DFT results

| compound | symmetry | functional | result |
|---|---|---|---|
| Cu2MgSnSe4 | Pmn21 | r2SCAN meta-GGA | Bader volume averaged over Cu sites 15.6 Å^3; Bader volume averaged over Mg sites 7.0 Å^3; Bader volume averaged over Sn sites 21.8 Å^3; Bader volume averaged over Se sites 33.1 Å^3 |
| Nb5Co | Cmmm | r2SCAN meta-GGA | Bader volume averaged over Nb sites 17.0 Å^3; Bader volume averaged over Co sites 16.1 Å^3 |